{"compound": "Si8CGe7", "space_group": "C2", "method": "PET-MAD-S 1.6 (machine-learned potential)", "Debye temperature derived from elastic moduli [K]": 471.3}
{"compound": "bcc elemental antimony", "method": "PBE+D3(BJ)", "Debye temperature derived from elastic moduli [K]": 214.7, "measured": "Sb (rhombohedral, R-3m): Debye temperature 211 K (0 K)"}
{"compound": "InBPAs", "space_group": "R3m", "method": "r2SCAN meta-GGA", "Debye temperature derived from elastic moduli [K]": 391.8}
{"compound": "magnesium zirconium titanium sulfide Mg2ZrTiS6", "space_group": "R3", "method": "GGA-PBE", "Debye temperature derived from elastic moduli [K]": 388.9}
{"compound": "potassium thallium bromide KTlBr2", "space_group": "P-3m1", "method": "GGA-PBEsol", "Debye temperature derived from elastic moduli [K]": 123.7}
{"compound": "ordered Ga0.5Al0.5N", "space_group": "P3m1", "method": "GGA-PBEsol", "Debye temperature derived from elastic moduli [K]": 727.8}
{"compound": "Al4PAs2Sb", "space_group": "Pmm2", "method": "PET-OMat-S (machine-learned potential)", "Debye temperature derived from elastic moduli [K]": 375.6}
{"compound": "strontium lead titanium oxide SrPbTi2O6", "space_group": "Cmcm", "method": "MACE-MPA-0 (machine-learned potential)", "Debye temperature derived from elastic moduli [K]": 522.2}
{"compound": "α-Ti", "space_group": "P63/mmc", "method": "r2SCAN meta-GGA", "Debye temperature derived from elastic moduli [K]": 431.9, "measured": "Debye temperature 415 K (α, A3)"}
{"compound": "hafnium zirconium nitride HfZr2N3", "space_group": "P2/m", "method": "GGA-PBE", "Debye temperature derived from elastic moduli [K]": 577.7}
{"compound": "SnZnTeSe", "space_group": "R3m", "method": "GGA-PBE", "Debye temperature derived from elastic moduli [K]": 195.1}
{"compound": "LiNbCl6", "space_group": "R-3", "method": "GGA-PBE", "Debye temperature derived from elastic moduli [K]": 214.3}
{"compound": "L12 Pd3Fe", "method": "revPBE", "Debye temperature derived from elastic moduli [K]": 344.7}
{"compound": "intermetallic PdMg", "space_group": "R-3m", "method": "PET-MAD-S 1.6 (machine-learned potential)", "Debye temperature derived from elastic moduli [K]": 249.4}
{"compound": "ordered AlP0.6As0.4", "space_group": "Imm2", "method": "PET-OMAD-S+D3(BJ) (machine-learned potential)", "Debye temperature derived from elastic moduli [K]": 437.4}
{"compound": "strontium barium titanium oxide SrBaTi2O6", "space_group": "Fm-3m", "method": "GGA-PBE", "Debye temperature derived from elastic moduli [K]": 628.1}
{"compound": "BaLiTeF", "space_group": "P4/nmm", "method": "DFT-LDA", "Debye temperature derived from elastic moduli [K]": 250.3}
{"compound": "yttrium aluminum nitride YAlN2", "space_group": "P3m1", "method": "GGA-PBEsol", "Debye temperature derived from elastic moduli [K]": 439.6}
{"compound": "cesium gold oxide CsAuO", "space_group": "Cmcm", "method": "PBE+U+D3", "Debye temperature derived from elastic moduli [K]": 91.85}
{"compound": "Al3P2Sb", "space_group": "P3m1", "method": "GGA-PBEsol", "Debye temperature derived from elastic moduli [K]": 393.1}
{"compound": "sodium lithium tantalum oxide NaLiTa2O6", "space_group": "R3", "method": "GGA-PBEsol", "Debye temperature derived from elastic moduli [K]": 496.4}
{"compound": "CGeSi10", "space_group": "Cm", "method": "MACE-MPA-0 (machine-learned potential)", "Debye temperature derived from elastic moduli [K]": 500.9}
{"compound": "ordered Mg0.5Zn0.5O", "space_group": "Cmmm", "method": "GGA-PBE", "Debye temperature derived from elastic moduli [K]": 432.0}
{"compound": "γ-nickel", "method": "GGA-PBE", "Debye temperature derived from elastic moduli [K]": 484.0, "measured": "Debye temperature 375 K (fcc, mean value)"}
{"compound": "cadmium nickel telluride CdNiTe2", "space_group": "Cm", "method": "PET-OMat-S (machine-learned potential)", "Debye temperature derived from elastic moduli [K]": 121.5}
{"compound": "niobium titanium germanide NbTiGe2", "space_group": "Pmmm", "method": "PET-OMat-S (machine-learned potential)", "Debye temperature derived from elastic moduli [K]": 345.1}
{"compound": "cadmium zinc sulfide CdZn2S3", "space_group": "P3m1", "method": "GGA-PBE", "Debye temperature derived from elastic moduli [K]": 292.8}
{"compound": "In3PAs2", "space_group": "Pmm2", "method": "GGA-PBEsol", "Debye temperature derived from elastic moduli [K]": 251.5}
{"compound": "MnS", "space_group": "Cmc21", "method": "r2SCAN meta-GGA", "Debye temperature derived from elastic moduli [K]": 275.1, "measured": "MnS (NaCl type, Fm-3m): Debye temperature 419 K (from elastic constants)"}
{"compound": "YSc2InN4", "space_group": "I-4m2", "method": "DFT-LDA", "Debye temperature derived from elastic moduli [K]": 674.5}
{"compound": "intermetallic Nb2CuCo", "space_group": "P4/mmm", "method": "MACE-MPA-0 (machine-learned potential)", "Debye temperature derived from elastic moduli [K]": 320.5}
{"compound": "Sc2CN", "space_group": "R-3m", "method": "GGA-PBE", "Debye temperature derived from elastic moduli [K]": 697.6}